{"formula": "Pt₂AgNi", "sg": "P4/mmm, tetragonal", "xc": "EAM (force field)", "elastic stiffness coefficient c44 [GPa]": 94.15, "ν_VRH": 0.362, "longitudinal wave velocity of the polycrystalline aggregate [km s⁻¹]": 4.377, "transverse elastic wave velocity in the polycrystal [km s⁻¹]": 2.038, "θD from elastic constants [K]": 282.7}
{"formula": "ordered PbS₀.₅Se₀.₅", "sg": "R3̄m, rhombohedral", "xc": "DFT (LDA)", "elastic stiffness coefficient c44 [GPa]": 55.33, "ν_VRH": 0.260, "longitudinal wave velocity of the polycrystalline aggregate [km s⁻¹]": 3.593, "transverse elastic wave velocity in the polycrystal [km s⁻¹]": 2.048, "θD from elastic constants [K]": 229.4}
{"formula": "wurtzite InAs", "sg": "P63mc", "xc": "PET-OMat-S (machine-learned potential)", "elastic stiffness coefficient c44 [GPa]": 21.41}
{"formula": "SnSb₂Se₂Te₂", "sg": "R3̄m, rhombohedral", "xc": "PET-OMat-S (machine-learned potential)", "elastic stiffness coefficient c44 [GPa]": 25.86, "ν_VRH": 0.344, "longitudinal wave velocity of the polycrystalline aggregate [km s⁻¹]": 3.302, "transverse elastic wave velocity in the polycrystal [km s⁻¹]": 1.612, "θD from elastic constants [K]": 175.5}
{"formula": "In2AlP2As", "sg": "P3m1", "xc": "GFN1-xTB (tight binding)", "elastic stiffness coefficient c44 [GPa]": 16.77, "ν_VRH": 0.345, "Vickers hardness HV from an empirical formula [GPa]": 3.274, "longitudinal wave velocity of the polycrystalline aggregate [km s⁻¹]": 4.562, "transverse elastic wave velocity in the polycrystal [km s⁻¹]": 2.221, "θD from elastic constants [K]": 254.8}
{"formula": "NiZrSi₂", "sg": "P4/mmm, tetragonal", "xc": "MACE-MPA-0 (machine-learned potential)", "elastic stiffness coefficient c44 [GPa]": 75.44, "ν_VRH": 0.336, "longitudinal wave velocity of the polycrystalline aggregate [km s⁻¹]": 6.364, "transverse elastic wave velocity in the polycrystal [km s⁻¹]": 3.166, "θD from elastic constants [K]": 435.9}
{"formula": "scandium orthoaluminate", "sg": "R3c, rhombohedral", "observed": "ScAlO3 (perovskite, Pnma): longitudinal speed of sound = 10.08 km/s (isotropic aggregate), transverse speed of sound = 5.72 km/s (isotropic aggregate)", "xc": "SevenNet-0 (machine-learned potential)", "elastic stiffness coefficient c44 [GPa]": 95.63, "ν_VRH": 0.281, "longitudinal wave velocity of the polycrystalline aggregate [km s⁻¹]": 8.849, "transverse elastic wave velocity in the polycrystal [km s⁻¹]": 4.885, "θD from elastic constants [K]": 750.8}
{"formula": "Al5Sb4As", "sg": "I-4", "xc": "PET-MAD-S 1.6+D3(BJ) (machine-learned potential)", "elastic stiffness coefficient c44 [GPa]": 40.08, "ν_VRH": 0.269, "Vickers hardness HV from an empirical formula [GPa]": 4.555, "longitudinal wave velocity of the polycrystalline aggregate [km s⁻¹]": 4.776, "transverse elastic wave velocity in the polycrystal [km s⁻¹]": 2.685, "θD from elastic constants [K]": 294.1}